DFT results

formula  system  theory  remark  calculated band gap change due to dopant-induced lattice strain alone [eV]
diamond:As (Fd-3m host, 1.56% As occupancy of the C sites, 2.8×10²¹ dopants per cm³)  regularly spaced neutral dopants, constrained to the pristine r2SCAN cell  r2SCAN  not checked against measurements  -0.077
F-43m GaAs host with thallium incorporated at 1.56% of the gallium lattice positions (3.4×10²⁰ cm⁻³)  regularly spaced neutral dopants, constrained to the pristine r2SCAN cell  r2SCAN  not checked against measurements  -0.038